According to r2SCAN+rVV10, cubic NaPbTiOsO₆ (F-43m, cubic) has a volumetric mass density of 7.98 g/cm^3, a formation energy with respect to competing phases of 28 meV/atom, a cohesive energy of 5.50 eV atom⁻¹ and a DOS(EF) of 0.09 per eV per atom.
At the DFT (r2SCAN) level, orthorhombic BaAl₂Si₂ (Pnma, orthorhombic) shows a volumetric mass density of 3.51 g/cm^3, a formation energy with respect to competing phases of -88 meV/atom, a cohesive energy of 4.08 eV atom⁻¹ and a DOS(EF) of 0.071 per eV per atom.